Simulation summary

compound & system & functional & remark & ΔG‡(25 °C, largest rise from reactants or any earlier minimum) [kJ/mol] & log10 of the reaction rate per bond in 1/s from the Eyring equation for pure water at 25 °C \\
\hline
neutral aqueous hydrolysis of Y(OH)F(H₂O)–OY(OH)₂(H₂O) (a cluster mimicking Y₂O₃) at the Y–O bond & 3 further explicit waters, in pure water, hydrolysis & ωB97M-V/C-PCM//B3LYP-D4 & this method missed its lab check; the metal has fewer neighbors than in many solids, so may react far more easily than its film; the metal may hold too few waters; ωB97M-V's barriers on metals are below measured ones; forms with a further bridge, which can be much lower, were left out & 67.3 & 1.0 \\